{"compound": "LaNiP", "space_group": "P6_3/mmc", "method": "r²SCAN", "density [g/cm³]": 6.60, "energy above competing phases [meV/atom]": 11, "cohesive energy [eV/atom]": 5.26, "states at Fermi level [per eV per atom]": 0.50}
{"compound": "Tl2(IO3)I", "space_group": "C2/m", "method": "r²SCAN+rVV10", "density [g/cm³]": 7.12, "energy above competing phases [meV/atom]": 33, "cohesive energy [eV/atom]": 2.92}
{"compound": "BaIrP", "space_group": "P2_13", "method": "r²SCAN", "density [g/cm³]": 8.71, "energy above competing phases [meV/atom]": 19, "cohesive energy [eV/atom]": 5.27, "states at Fermi level [per eV per atom]": 0.28}
{"compound": "SrGeSeS", "space_group": "P21", "method": "r²SCAN+rVV10", "density [g/cm³]": 4.57, "energy above competing phases [meV/atom]": 18, "cohesive energy [eV/atom]": 4.32}
{"compound": "CuNbCl6", "space_group": "P3", "method": "r²SCAN+D4", "density [g/cm³]": 3.11}
{"compound": "BaPdTe2", "space_group": "Cmcm", "method": "r²SCAN+rVV10", "density [g/cm³]": 6.17, "energy above competing phases [meV/atom]": 124, "cohesive energy [eV/atom]": 4.04}
{"compound": "Ho6WO12", "space_group": "R-3", "method": "r²SCAN", "density [g/cm³]": 9.03, "energy above competing phases [meV/atom]": -15}
{"compound": "WOSCl", "space_group": "C2/m", "method": "r²SCAN+rVV10", "density [g/cm³]": 5.82, "cohesive energy [eV/atom]": 5.36}
{"compound": "SiB2N3", "space_group": "Imm2", "method": "r²SCAN", "density [g/cm³]": 2.23, "energy above competing phases [meV/atom]": 126, "cohesive energy [eV/atom]": 6.40}
{"compound": "rhombohedral Bi2Te3", "method": "r²SCAN+rVV10", "density [g/cm³]": 7.59, "energy above competing phases [meV/atom]": -64, "cohesive energy [eV/atom]": 2.79, "lab value": "density = 7.815 g/cm³ (tellurobismuthite), cohesive energy = 2.34 eV per atom (heats of formation)"}
{"compound": "ZrNiSi", "space_group": "Pnma", "method": "r²SCAN", "density [g/cm³]": 6.63, "energy above competing phases [meV/atom]": -36, "cohesive energy [eV/atom]": 5.94, "states at Fermi level [per eV per atom]": 0.16}
{"compound": "Ca2Ti3O8", "space_group": "R-3m", "method": "r²SCAN", "density [g/cm³]": 3.64, "cohesive energy [eV/atom]": 6.52}
{"compound": "CaSbO2I", "space_group": "I4mm", "method": "r²SCAN+rVV10", "density [g/cm³]": 5.30, "energy above competing phases [meV/atom]": 38, "cohesive energy [eV/atom]": 4.46}
{"compound": "Pd2CdGa", "space_group": "P4/mmm", "method": "r²SCAN", "density [g/cm³]": 10.44, "energy above competing phases [meV/atom]": -1, "cohesive energy [eV/atom]": 3.59, "states at Fermi level [per eV per atom]": 0.37}
{"compound": "ThOs3C", "space_group": "Pm-3m", "method": "r²SCAN", "density [g/cm³]": 17.72, "energy above competing phases [meV/atom]": 257, "cohesive energy [eV/atom]": 7.53, "states at Fermi level [per eV per atom]": 0.28}
{"compound": "BaZr(BO3)2", "space_group": "R-3", "method": "r²SCAN", "density [g/cm³]": 4.37, "cohesive energy [eV/atom]": 6.89}
{"compound": "KPt4P2", "space_group": "Cmmm", "method": "r²SCAN", "density [g/cm³]": 10.91, "energy above competing phases [meV/atom]": 49, "cohesive energy [eV/atom]": 4.88, "states at Fermi level [per eV per atom]": 0.27}
{"compound": "MoTeSO8", "space_group": "P3m1", "method": "r²SCAN+D4", "density [g/cm³]": 4.50, "energy above competing phases [meV/atom]": 65}
{"compound": "Li4MgSi2", "space_group": "R3m", "method": "r²SCAN", "density [g/cm³]": 1.67, "energy above competing phases [meV/atom]": 87, "cohesive energy [eV/atom]": 2.67, "states at Fermi level [per eV per atom]": 0.23}
{"compound": "Ra2IBrF2", "space_group": "P21/m", "method": "r²SCAN", "density [g/cm³]": 6.53, "energy above competing phases [meV/atom]": 8, "cohesive energy [eV/atom]": 4.46}
{"compound": "RbLaS2", "space_group": "R-3m", "method": "r²SCAN+rVV10", "density [g/cm³]": 3.95, "energy above competing phases [meV/atom]": -144, "cohesive energy [eV/atom]": 4.99}
{"compound": "La4GeC4", "space_group": "Cc", "method": "PBEsol", "density [g/cm³]": 6.50, "states at Fermi level [per eV per atom]": 0.65}
{"compound": "HfSiTe4", "space_group": "P2_1/m", "method": "r²SCAN+rVV10", "density [g/cm³]": 6.32, "energy above competing phases [meV/atom]": 104, "cohesive energy [eV/atom]": 4.01, "states at Fermi level [per eV per atom]": 0.24}
{"compound": "HgB2S4", "space_group": "P-1", "method": "r²SCAN", "density [g/cm³]": 3.52, "energy above competing phases [meV/atom]": 32, "cohesive energy [eV/atom]": 3.91}
{"compound": "K2ZnSnSe4", "space_group": "I-42m", "method": "r²SCAN", "density [g/cm³]": 4.35, "energy above competing phases [meV/atom]": -1, "cohesive energy [eV/atom]": 3.07}
{"compound": "InSe", "space_group": "R-3m", "method": "r²SCAN+rVV10", "density [g/cm³]": 5.44, "energy above competing phases [meV/atom]": -38, "cohesive energy [eV/atom]": 3.32, "lab value": "InSe (phase not stated): density = 5.55 g/cm³"}
{"compound": "BaPbW2O8", "space_group": "I-4m2", "method": "r²SCAN", "density [g/cm³]": 6.35, "energy above competing phases [meV/atom]": 56, "cohesive energy [eV/atom]": 6.05}
{"compound": "LiThCuAs2", "space_group": "P3m1", "method": "r²SCAN", "density [g/cm³]": 7.27, "energy above competing phases [meV/atom]": 18, "cohesive energy [eV/atom]": 4.40}
{"compound": "HoZnCH", "space_group": "P4/nmm", "method": "r²SCAN", "density [g/cm³]": 8.72, "energy above competing phases [meV/atom]": 255}
{"compound": "HfBe2Ge2", "space_group": "P-3m1", "method": "r²SCAN", "density [g/cm³]": 7.36, "energy above competing phases [meV/atom]": 157, "cohesive energy [eV/atom]": 4.57, "states at Fermi level [per eV per atom]": 0.21}
{"compound": "Ag2BaSnTe4", "space_group": "I-42m", "method": "r²SCAN+rVV10", "density [g/cm³]": 6.11, "energy above competing phases [meV/atom]": 44, "cohesive energy [eV/atom]": 3.37, "states at Fermi level [per eV per atom]": 0.03}
{"compound": "ZrIrBi", "space_group": "F-43m", "method": "r²SCAN", "density [g/cm³]": 12.23, "energy above competing phases [meV/atom]": -140, "cohesive energy [eV/atom]": 5.82}